First-principles data

Calculations on a free-standing (100) film of 8 cation layers cut from tetragonal (P42/nmc) Hf0.5Zr0.5O2 (indexed on a 3.6 × 3.6 × 5.2 Å cell, Hf and Zr in alternate planes, with 3 HCl taken up on each face per 37 Å² cell) with r2SCAN+rVV10 (remark: not checked against measurements) yield a mean effective coordination number CN_eff for cation plane 1 from the top surface and its counterpart from the bottom surface of 6.4, a mean effective coordination number CN_eff for cation plane 2 from the top surface and its counterpart from the bottom surface of 7.1, a mean effective coordination number CN_eff for cation plane 3 from the top surface and its counterpart from the bottom surface of 6.8 and a mean effective coordination number CN_eff for cation plane 4 from the top surface and its counterpart from the bottom surface of 6.8.
With r2SCAN+rVV10, we obtain for a (110)-cut slab of alpha-PbO2-type GeO2 (Pbcn) with 8 cationic layers and vacuum on both sides (pristine surface, indexed using lattice parameters 4.3, 5.3 and 4.8 Å) (remark: not checked against measurements) a mean effective coordination number CN_eff for cation plane 1 from the top surface and its counterpart from the bottom surface of 5.4, a mean effective coordination number CN_eff for cation plane 2 from the top surface and its counterpart from the bottom surface of 5.9, a mean effective coordination number CN_eff for cation plane 3 from the top surface and its counterpart from the bottom surface of 6.0 and a mean effective coordination number CN_eff for cation plane 4 from the top surface and its counterpart from the bottom surface of 6.0.